DFT results

t-phase Hf0.5Zr0.5O2 (P42/nmc) with 6.25% Ba (cation-site basis) and 3.12% compensating O vacancies (O-site basis) (lattice-matched to the polar phase's (001) plane under +2% biaxial strain, own minimum-energy orientation, cation disorder from a single Hf15Zr15Ba2O62 SQS) was studied in r²SCAN (remark: not checked against measurements; the tetragonal cell is distorted, and is tetragonal only on average), where its smallest pseudocubic lattice constant equals 5.084 Å, its intermediate axis length of the pseudocubic unit cell equals 5.152 Å and its longest pseudocubic lattice parameter equals 5.419 Å.